Within r2SCAN molecular dynamics, the recoil ejection of Al from the surface of bare RuAl(110) (kick along the outward normal to the Al atom, which has 6 Al-Ru and 4 Al-Al bonds to the surface and lies 0.01 Å below the highest atom, 1.00 nm² cell at 0 K, one trajectory after a recoil of 7.821 eV) is found to have a restoring force on the aluminum atom at t = 67.28 fs of 0.98 eV/Å, a restoring force on the aluminum atom at t = 80.96 fs of 0.76 eV/Å and a restoring force on the aluminum atom at t = 100.01 fs of 0.54 eV/Å. Within r2SCAN molecular dynamics, the recoil ejection of Al from the surface of bare α-Al2O3(0001) (Al atom 1.01 Å below the topmost atom, with 6 Al-O bonds to the surface, 25.2 eV recoil along the outward surface normal, 1.37 nm² cell, 0 K, single trajectory) is found to have a restoring force on the aluminum atom at t = 34.21 fs of 2.64 eV/Å, a restoring force on the aluminum atom at t = 40.36 fs of 2.77 eV/Å, a restoring force on the aluminum atom at t = 48.51 fs of 2.53 eV/Å, a restoring force on the aluminum atom at t = 56.12 fs of 2.12 eV/Å, a restoring force on the aluminum atom at t = 66.42 fs of 1.64 eV/Å and a restoring force on the aluminum atom at t = 78.17 fs of 1.06 eV/Å. The recoil ejection of Al from the surface of uncovered Al(110) substrate (outermost Al atom (7 Al–Al bonds to the surface) given a recoil energy of 4.102 eV along the outward normal, 0.90 nm² cell, 0 K, single trajectory) was studied in r2SCAN molecular dynamics, where its restoring force on the aluminum atom at t = 92.94 fs equals 0.73 eV/Å and its restoring force on the aluminum atom at t = 116.28 fs equals 0.36 eV/Å. The recoil ejection of Al from the surface of clean NiAl(110) surface (kick along the outward normal to the Al atom, which has 6 Al-Ni and 4 Al-Al bonds to the surface and is outermost, 0.92 nm² cell at 0 K, one trajectory after a recoil of 6.623 eV) was studied in r2SCAN molecular dynamics, where its restoring force on the aluminum atom at t = 72.89 fs equals 0.87 eV/Å and its restoring force on the aluminum atom at t = 87.97 fs equals 0.63 eV/Å.